DFT results

[rev-vdW-DF2] decomposition of adsorbed Mo(C₆H₆)₂ to adsorbed Mo(C₆H₆) and adsorbed C₆H₆ on Mo(110) with 4.6 preadsorbed O atoms per nm², 1.75 nm² surface supercell (remark: this method missed its lab check on clean surfaces' barriers; the path may rise further; any barrier to entering the layer is left out; only an estimate, as no saddle converged): energy of the transition state relative to the gas-phase reactant = -1.07 eV
[RPBE//rev-vdW-DF2] the reaction Rh(CH2CHCH2)(CO)2* → Rh(CO)2* + CH2CHCH2* on Rh(211) precovered with 7.5 CO per nm², 1.07 nm² cell (remark: the layer rearranges into a higher form than its reference, and a lower one may exist): energy of the transition state relative to the gas-phase reactant = 1.58 eV
[RPBE//rev-vdW-DF2] reaction Ru(Me-amd)2(CO)2* → Ru(CH3NC(CH3)NCH2)(Me-amd)(CO)2* + H* on Al-terminated RuAl(100) precovered with 14.9 Al per nm², 1.61 nm² cell, Me-amd: N,N'-dimethylacetamidinate (remark: the surface itself rearranges; the layer is metastable): energy of the transition state relative to the gas-phase reactant = 1.72 eV
[rev-vdW-DF2] reaction CH4* → CH3* + H* on Si-terminated tetragonal MoSi2(112) precovered with 6.5 CH3 per nm², 1.24 nm² surface supercell (remark: this method missed its lab check on clean surfaces' barriers; the layer has a lower arrangement that the search missed; the surface itself rearranges; may include a further rebuilding of the surface): energy of the transition state relative to the gas-phase reactant = 1.92 eV, energy of the transition state less that on the clean surface, both relative to the gas = 0.62 eV
[r²SCAN+rVV10//rev-vdW-DF2] reaction HCOOH* → HCO* + OH* on Ru(0001) precovered with 1.9 (MeCp) per nm², 1.59 nm² surface supercell (remark: the same calculation in rev-vdW-DF2 missed its lab check on clean surfaces' barriers; any barrier to entering the layer is left out): energy of the transition state relative to the gas-phase reactant = -0.69 eV
[r²SCAN+rVV10//rev-vdW-DF2] CH₃OH* → CH₂OH* + H* on Cp-precovered Ir(111) (1.9 Cp/nm²), 1.61 nm² surface supercell (remark: the same calculation in rev-vdW-DF2 missed its lab check on clean surfaces' barriers; the layer has a lower arrangement that the search missed; any barrier to entering the layer is left out): energy of the transition state relative to the gas-phase reactant = 0.03 eV
[optB88-vdW//rev-vdW-DF2] Al(iPr-amd)(C₂H₅)₂* → Al(C₂H₅)₂* + iPr-amd* over Al-terminated NiAl(100), iPr-amd: N,N'-diisopropylacetamidinate (remark: the same calculation in rev-vdW-DF2 missed its lab check): energy of the transition state relative to the gas-phase reactant = -1.84 eV
[optB88-vdW//rev-vdW-DF2] splitting of SiH₃N(CH₃)₂* into N(CH₃)₂* and SiH₃* on the silicon-terminated (101̄2) face of NbSi₂ already carrying 5.2 adsorbed iodine atoms per square nanometer, 1.53 nm² surface supercell (remark: the same calculation in rev-vdW-DF2 missed its lab check on clean surfaces' barriers; the layer rearranges into a higher form than its reference, and a lower one may exist; further bonds break past the saddle): energy of the transition state relative to the gas-phase reactant = 0.81 eV
[optB88-vdW//rev-vdW-DF2] decomposition of surface-bound SiH₃Cl to surface-bound SiH₂Cl and H on Si-terminated PtSi(011) (b < a < c) bearing an Pt precoverage of 17.7 per nm², 1.58 nm² surface supercell (remark: the same calculation in rev-vdW-DF2 missed its lab check on clean surfaces' barriers; the path may rise further; only an estimate, as no saddle converged; further bonds break past the saddle; the top lies below the separated reactants or products): energy of the transition state relative to the gas-phase reactant = -0.66 eV
[optB88-vdW//rev-vdW-DF2] splitting of Ti(CH₃)Cl₃* into TiCl₃* and CH₃* on the aluminum-terminated (110) face of Al₃Ti already carrying 17.1 adsorbed hydrogen atoms per square nanometer, 1.4 nm² surface supercell (remark: the same calculation in rev-vdW-DF2 missed its lab check on clean surfaces' barriers; the saddle has no imaginary mode on a rigid slab; the layer rearranges into a higher form than its reference, and a lower one may exist; the search may have missed a lower arrangement of the layer; any barrier to entering the layer is left out): energy of the transition state relative to the gas-phase reactant = -0.96 eV
[RPBE//rev-vdW-DF2] splitting of adsorbed SiBr₃N(CH₃)₂ into adsorbed SiBr₂N(CH₃)₂ and one bromine adatom on the silicon-terminated (210) face of HfSi (axis lengths b < c < a) (remark: the saddle is mainly another motion than the bond's breaking): energy of the transition state relative to the gas-phase reactant = 0.55 eV
[r²SCAN+rVV10//rev-vdW-DF2] surface reaction SiH₃N(CH₃)₂* → SiH₂N(CH₃)₂* + H* over NiSi(111) (Ni/Si termination) at a Me-amd coverage of 1.9 per nm², 1.54 nm² cell, Me-amd: N,N'-dimethylacetamidinate (remark: the same calculation in rev-vdW-DF2 missed its lab check on clean surfaces' barriers; the layer rearranges into a higher form than its reference, and a lower one may exist; the search may have missed a lower arrangement of the layer): energy of the transition state relative to the gas-phase reactant = -0.79 eV
[RPBE//rev-vdW-DF2] the reaction Co(iPr-dad)2* → Co(CH3CH(CH3)NCHCNCH(CH3)CH3)(iPr-dad)* + H* on Si-terminated CoSi2(111) precovered with 5.4 Cl per nm², 1.49 nm² cell, iPr-dad: 1,4-diisopropyl-1,4-diazabutadiene (remark: the barrier may be too high, as the path starts above the reactants' lowest state; any barrier to entering the layer is left out): energy of the transition state relative to the gas-phase reactant = 1.21 eV
[RPBE//rev-vdW-DF2] reaction Cu(acac)2* → Cu(CH₃C(O)CHC(CH₂)O)(acac)* + H* on Al-terminated θ-CuAl₂(001) precovered with 1.6 CH₃CH(CH₂)CH₃ per nm², 1.83 nm² cell, acac: acetylacetonate (remark: the surface itself rearranges; counts from the reactant's rearranged layer): energy of the transition state relative to the gas-phase reactant = -0.88 eV